Calculated properties

[r2SCAN + spin-orbit coupling] NaLi2AsBr6 [No. 146]: valence spin splitting = 100 meV, conduction spin splitting = 77 meV
[r2SCAN + spin-orbit coupling] Cs3KH4 [Cmmm]: valence spin splitting = 0.00 meV, valence spin splitting coefficient α = 0.00 eV Å, conduction spin splitting = 0.00 meV, conduction spin splitting coefficient α = 0.00 eV Å
[r2SCAN + spin-orbit coupling] Rb4SiO4 [No. 2]: valence spin splitting = 0.00 meV, valence spin splitting coefficient α = 0.00 eV Å, conduction spin splitting = 0.00 meV, conduction spin splitting coefficient α = 0.00 eV Å
[r2SCAN + spin-orbit coupling] PbO [No. 42]: valence spin splitting = 0.00 meV, conduction spin splitting = 120 meV
[r2SCAN + spin-orbit coupling] monoclinic SiAs [C2/m]: valence spin splitting = 0.00 meV, valence spin splitting coefficient α = 0.00 eV Å, conduction spin splitting = 0.00 meV, conduction spin splitting coefficient α = 0.00 eV Å
[r2SCAN + spin-orbit coupling] CaYAgSe3 [No. 11]: valence spin splitting = 0.00 meV, valence spin splitting coefficient α = 0.00 eV Å, conduction spin splitting = 0.00 meV, conduction spin splitting coefficient α = 0.00 eV Å
[r2SCAN + spin-orbit coupling] Cu3AuS2 [No. 1]: valence spin splitting = 0.00 meV, valence spin splitting coefficient α = 0.10 eV Å, conduction spin splitting = 8 meV, conduction spin splitting coefficient α = 0.25 eV Å
[r2SCAN + spin-orbit coupling] Sr3Al2P4 [No. 15]: valence spin splitting = 0.00 meV, valence spin splitting coefficient α = 0.00 eV Å, conduction spin splitting = 0.00 meV, conduction spin splitting coefficient α = 0.00 eV Å
[r2SCAN + spin-orbit coupling] Ba2MgAl2As4 [No. 12]: valence spin splitting = 0.00 meV, valence spin splitting coefficient α = 0.00 eV Å, conduction spin splitting = 0.00 meV, conduction spin splitting coefficient α = 0.00 eV Å
[r2SCAN + spin-orbit coupling] BH3Se [No. 26]: valence spin splitting = 12 meV, valence spin splitting coefficient α = 0.23 eV Å, conduction spin splitting = 11 meV
[r2SCAN + spin-orbit coupling] RbBeScSe3 [No. 11]: valence spin splitting = 0.00 meV, valence spin splitting coefficient α = 0.00 eV Å, conduction spin splitting = 0.00 meV, conduction spin splitting coefficient α = 0.00 eV Å
[r2SCAN + spin-orbit coupling] RhNbO4 [No. 12]: valence spin splitting = 0.00 meV, valence spin splitting coefficient α = 0.00 eV Å, conduction spin splitting = 0.00 meV, conduction spin splitting coefficient α = 0.00 eV Å
[r2SCAN + spin-orbit coupling] Ag2ScGaSe4 [No. 82]: valence spin splitting = 41 meV, conduction spin splitting = 0.00 meV
[r2SCAN + spin-orbit coupling] In2S5 [No. 15]: valence spin splitting = 0.00 meV, valence spin splitting coefficient α = 0.00 eV Å, conduction spin splitting = 0.00 meV, conduction spin splitting coefficient α = 0.00 eV Å
[r2SCAN + spin-orbit coupling] Cs2TlSn2Br7 [I4/mmm]: valence spin splitting = 0.00 meV, valence spin splitting coefficient α = 0.00 eV Å, conduction spin splitting = 0.00 meV, conduction spin splitting coefficient α = 0.00 eV Å
[r2SCAN + spin-orbit coupling] Sr3Ga4O9 [No. 2]: valence spin splitting = 0.00 meV, valence spin splitting coefficient α = 0.00 eV Å, conduction spin splitting = 0.00 meV, conduction spin splitting coefficient α = 0.00 eV Å
[r2SCAN + spin-orbit coupling] LiRhGeO4 [No. 74]: valence spin splitting = 0.00 meV, valence spin splitting coefficient α = 0.00 eV Å, conduction spin splitting = 0.00 meV, conduction spin splitting coefficient α = 0.00 eV Å
[r2SCAN + spin-orbit coupling] Y2(SO4)3 [R-3c]: valence spin splitting = 0.00 meV, valence spin splitting coefficient α = 0.00 eV Å, conduction spin splitting = 0.00 meV, conduction spin splitting coefficient α = 0.00 eV Å
[r2SCAN + spin-orbit coupling] Ga3ZrCl7 [No. 8]: valence spin splitting = 0.00 meV, conduction spin splitting = 29 meV, conduction spin splitting coefficient α = 0.17 eV Å
[r2SCAN + spin-orbit coupling] BeInF5 [No. 15]: valence spin splitting = 0.00 meV, valence spin splitting coefficient α = 0.00 eV Å, conduction spin splitting = 0.00 meV, conduction spin splitting coefficient α = 0.00 eV Å
[r2SCAN + spin-orbit coupling] C13H22O [No. 4]: valence spin splitting = 0.00 meV, conduction spin splitting = 0.00 meV
[r2SCAN + spin-orbit coupling] SnPO4 [No. 14]: valence spin splitting = 0.00 meV, valence spin splitting coefficient α = 0.00 eV Å, conduction spin splitting = 0.00 meV, conduction spin splitting coefficient α = 0.00 eV Å
[r2SCAN + spin-orbit coupling] Cs2LiScAt6 [No. 225]: valence spin splitting = 0.00 meV, valence spin splitting coefficient α = 0.00 eV Å, conduction spin splitting = 0.00 meV, conduction spin splitting coefficient α = 0.00 eV Å
[r2SCAN + spin-orbit coupling] La6OsCl10 [No. 2]: valence spin splitting = 0.00 meV, valence spin splitting coefficient α = 0.00 eV Å, conduction spin splitting = 0.00 meV, conduction spin splitting coefficient α = 0.00 eV Å